Computed values

Crystal & Symmetry & Functional & Result \\
\hline
orthorhombic LaPd$_{2}$ & Cmcm & r2SCAN meta-GGA & unscreened Drude plasma frequency ħω_p 3.63 eV; smallest eigenvalue of the unscreened plasma frequency tensor 2.94 eV; ħω of the lowest plasmon 9.83 eV; α$_{s}$ (opaque sample) 48 %; luminous transmittance T$_{lum}$ for a 10 nm thin film 29 %; width of the hyperbolic frequency range 0.00 eV \\
Mg6Au2Al & Immm & r2SCAN meta-GGA & unscreened Drude plasma frequency ħω_p 4.21 eV; smallest eigenvalue of the unscreened plasma frequency tensor 3.42 eV; ħω of the lowest plasmon 10.27 eV; localised surface plasmon Q factor (−ε$_{1}$/ε$_{2}$) for 633 nm light 1.5; α$_{s}$ (opaque sample) 18 %; luminous transmittance T$_{lum}$ for a 10 nm thin film 22 % \\
monoclinic Zn$_{7}$Al$_{3}$ & C2/m & r2SCAN meta-GGA & unscreened Drude plasma frequency ħω_p 10.98 eV; smallest eigenvalue of the unscreened plasma frequency tensor 10.59 eV; ħω of the lowest plasmon 13.56 eV; localised surface plasmon Q factor (−ε$_{1}$/ε$_{2}$) for 633 nm light 3.3; α$_{s}$ (opaque sample) 10 %; luminous transmittance T$_{lum}$ for a 10 nm thin film 19 % \\
monoclinic Pd$_{7}$Te$_{3}$ & C2/m & r2SCAN meta-GGA & unscreened Drude plasma frequency ħω_p 3.85 eV; smallest eigenvalue of the unscreened plasma frequency tensor 3.07 eV; localised surface plasmon Q factor (−ε$_{1}$/ε$_{2}$) for 633 nm light 0.29; α$_{s}$ (opaque sample) 38 %; luminous transmittance T$_{lum}$ for a 10 nm thin film 27 %; width of the hyperbolic frequency range 0.00 eV \\
hexagonal Zr$_{3}$Te$_{4}$ & P6$_{3}$/m & r2SCAN+rVV10 & unscreened Drude plasma frequency ħω_p 1.71 eV; smallest eigenvalue of the unscreened plasma frequency tensor 1.40 eV; ħω of the lowest plasmon 17.17 eV; α$_{s}$ (opaque sample) 58 %; luminous transmittance T$_{lum}$ for a 10 nm thin film 46 %; width of the hyperbolic frequency range 0.00 eV \\
orthorhombic YCoSn$_{2}$ & Immm & r2SCAN meta-GGA & unscreened Drude plasma frequency ħω_p 2.57 eV; smallest eigenvalue of the unscreened plasma frequency tensor 1.42 eV; ħω of the lowest plasmon 14.88 eV; α$_{s}$ (opaque sample) 49 %; luminous transmittance T$_{lum}$ for a 10 nm thin film 25 %; width of the hyperbolic frequency range 0.00 eV \\
hexagonal Sr$_{4}$RhCuZn$_{2}$ & P$\bar{6}$m2 & r2SCAN+rVV10 & unscreened Drude plasma frequency ħω_p 3.05 eV; smallest eigenvalue of the unscreened plasma frequency tensor 2.88 eV; ħω of the lowest plasmon 5.08 eV; localised surface plasmon Q factor (−ε$_{1}$/ε$_{2}$) for 633 nm light 0.80; α$_{s}$ (opaque sample) 36 %; luminous transmittance T$_{lum}$ for a 10 nm thin film 46 % \\
rhombohedral La$_{4}$Pt$_{3}$ & R$\bar{3}$c & r2SCAN meta-GGA & unscreened Drude plasma frequency ħω_p 2.05 eV; ħω of the lowest plasmon 2.60 eV; energy width of the transparent range above the plasmon 0.00 eV; localised surface plasmon Q factor (−ε$_{1}$/ε$_{2}$) for 633 nm light 0.57; α$_{s}$ (opaque sample) 42 %; luminous transmittance T$_{lum}$ for a 10 nm thin film 42 % \\
tetragonal SrIrCuSi$_{2}$ & I$\bar{4}$m2 & r2SCAN meta-GGA & unscreened Drude plasma frequency ħω_p 5.07 eV; smallest eigenvalue of the unscreened plasma frequency tensor 4.85 eV; ħω of the lowest plasmon 15.77 eV; localised surface plasmon Q factor (−ε$_{1}$/ε$_{2}$) for 633 nm light 0.88; α$_{s}$ (opaque sample) 41 %; luminous transmittance T$_{lum}$ for a 10 nm thin film 55 % \\
orthorhombic Li$_{2}$Nd$_{2}$Si$_{3}$ & Cmcm & r2SCAN meta-GGA & unscreened Drude plasma frequency ħω_p 1.91 eV; smallest eigenvalue of the unscreened plasma frequency tensor 1.48 eV; ħω of the lowest plasmon 14.43 eV; α$_{s}$ (opaque sample) 52 %; luminous transmittance T$_{lum}$ for a 10 nm thin film 24 %; width of the hyperbolic frequency range 0.00 eV \\
rhombohedral Sc$_{4}$Ir$_{2}$PtZn & R$\bar{3}$m & r2SCAN meta-GGA & unscreened Drude plasma frequency ħω_p 4.12 eV; smallest eigenvalue of the unscreened plasma frequency tensor 3.89 eV; ħω of the lowest plasmon 13.29 eV; localised surface plasmon Q factor (−ε$_{1}$/ε$_{2}$) for 633 nm light 0.38; α$_{s}$ (opaque sample) 40 %; luminous transmittance T$_{lum}$ for a 10 nm thin film 43 % \\
hexagonal TaCoRu & P6$_{3}$/mmc & r2SCAN meta-GGA & unscreened Drude plasma frequency ħω_p 4.07 eV; smallest eigenvalue of the unscreened plasma frequency tensor 3.89 eV; ħω of the lowest plasmon 11.27 eV; α$_{s}$ (opaque sample) 42 %; luminous transmittance T$_{lum}$ for a 10 nm thin film 13 %; width of the hyperbolic frequency range 0.00 eV \\